1. ordered Sn<sub>0.375</sub>Ge<sub>0.625</sub>Se [Cm]: PET-OMat-S (machine-learned potential) (remark: doubtful: it includes the strain energy of another functional's geometry) energy of mixing ΔE<sub>mix</sub> (reference states: SnSe and GeSe, both in space group Pnma) 4.612 meV/atom
2. ordered Sn<sub>0.75</sub>Ge<sub>0.25</sub>Se [Cmc2<sub>1</sub>]: rev-vdW-DF2 energy of mixing ΔE<sub>mix</sub> (reference states: SnSe and GeSe, both in space group Pnma) 4.425 meV/atom, directionally averaged hole effective mass (harmonic mean) 0.341 m_e